Computed values

r²SCAN ΔSCF on r²SCAN+rVV10 geometries run on O(2×2)/Ru(0001) surface with hcp-site O at 1/4 ML coverage, surface Ru atom (bonded to 9 Ru, and to O of the adsorbate; 1.2 Å below the adsorbate-free surface's top heavy atom) beside intact adsorbed HCOOH, at a coverage of 0.99/nm² finished: Ru 3d5/2 core-level binding energy (CLBE, Fermi-level reference, aligned to one measured peak) = 279.73 eV, Ru 3d5/2 chemical shift referenced to the substrate's own Ru 3d5/2 line = -0.26 eV, initial-state Ru 3d5/2 chemical shift referenced to the substrate signal = -0.22 eV, final-state relaxation term in BE(Ru 3d5/2) − BE(substrate Ru 3d5/2) = -0.04 eV